Simulation summary

Within r2SCAN meta-GGA, GaAu (Pm-3m) is found to have a net magnetization of 0.0 μ_B/atom.

Within G0W0@r2SCAN, before the exciton, wolframite-type indium niobate is found to have a one-shot GW bandgap before subtracting the exciton binding energy of 5.13 eV.

Within derived from the RPA on a second structure type (on r2SCAN's orbitals), SnCoNb half-Heusler is found to have an absolute RPA energy difference relative to the ZrBeSi-type structure of 245 meV/atom.

Within r2SCAN+rVV10, CaCuAs (P63/mmc) is found to have a net magnetization of 0.0 μ_B/atom.

Within the RPA on the volume (on r2SCAN's orbitals), Be$_{17}$Ta$_{2}$ (R-3m) is found to have a RPA equilibrium volume of 8.73 Å3/atom.

SnAuCu (001) (I4/mmm) was studied in r2SCAN+rVV10, where its surface energy σ equals 1.0 J/m2.

Within r2SCAN meta-GGA, the (001) surface of GdFeAl4 (P21/m) is found to have a vacuum work function of 4.2 eV.

Sr2BeO3 (C2/c) was studied in r2SCAN meta-GGA, where its mass per unit volume equals 4.38 g cm⁻³, its energy relative to competing phases equals 83 meV/atom and its cohesive energy equals 5.55 eV per atom.

ZrMgN$_{2}$ (R-3m) was studied in r2SCAN meta-GGA, where its ΔH$_{f}$ equals -1.6 eV per atom.

YCo3Ni2 (P6/mmm) was studied in r2SCAN meta-GGA, where its maximum local magnetic moment equals 1.87 μB, its net magnetization equals 0.82 T, its magnitude of the spin polarization at the Fermi level equals 68 % and its min(E$_{non}$-FM) − E$_{FM}$ equals 26 meV per magnetic atom.

Hf3MnN (Cmcm) was studied in r2SCAN meta-GGA, where its net magnetization equals 0.0 μ_B/atom.

Within HSE06 hybrid DFT, Mn$_{3}$GeO$_{6}$ (R3) is found to have a calculated direct band gap of 2.78 eV, a mass per unit volume of 5.37 g cm⁻³ and an energy relative to competing phases of 57 meV/atom.

InPrTe$_{2}$ (R-3m) was studied in r2SCAN+rVV10, where its volume equals 35 Å3/atom.

AlOs$_{5}$Si$_{4}$ (P4/mmm) was studied in r2SCAN meta-GGA, where its net magnetization equals 0.0 μ_B/atom.

KRbS (Pnma) was studied in r2SCAN meta-GGA, where its volume equals 32 Å3/atom.

Al$_{2}$CuMn (I4/mmm) was studied in r2SCAN meta-GGA, where its maximum local magnetic moment equals 3.08 μB, its net magnetization equals 0.00 T, its magnitude of the spin polarization at the Fermi level equals 0.00 % and its min(E$_{non}$-FM) − E$_{FM}$ equals -165 meV per magnetic atom.

Within r2SCAN+U, Mo$_{2}$CaO$_{4}$ (111) (Fd-3m) is found to have a surface energy σ of 1.6 J/m2.

SrRbBr$_{3}$ (Cmcm) was studied in r2SCAN meta-GGA, where its bulk modulus K equals 17 GPa.

Within r2SCAN+rVV10, the (10-1) face of B$_{4}$C (boron carbide) (Cm) (remark: may be polar) is found to have a surface energy σ of 3.7 J/m2.

ZnCrO$_{5}$P (C2/c) was studied in HSE06 hybrid DFT, where its net magnetization equals 0.0 μ_B/atom.

Within r2SCANh, tetragonal barium peroxide (I4/mmm) is found to have a calculated bandgap of 3.5 eV.

Rh$_{3}$Mg$_{2}$Si (11-20) (R-3m) was studied in r2SCAN meta-GGA, where its surface energy σ equals 1.6 J/m2.

Ni$_{2}$LiO$_{4}$ (Imma) was studied in r2SCAN+U, where its ΔH$_{f}$ equals -1.2 eV per atom.

V$_{5}$Ti (P-1) was studied in DFT (PBEsol), where its net magnetization equals 0.0 μ_B/atom.